DFT results

- Al in Fm-3m: PBE (remark: doubtful) ⟨v<sub>F</sub>⟩ 15.04 10⁵ m/s
- Sb in Pm-3m: PBE ⟨v<sub>F</sub>⟩ 15.81 10⁵ m/s
- AuCu3-type ScIn<sub>3</sub> in Pm-3m: PBEsol (remark: doubtful) ⟨v<sub>F</sub>⟩ 5.750 10⁵ m/s
- Hg-Al compound HgAl<sub>3</sub> in P-6m2: WC (remark: doubtful) ⟨v<sub>F</sub>⟩ 10.65 10⁵ m/s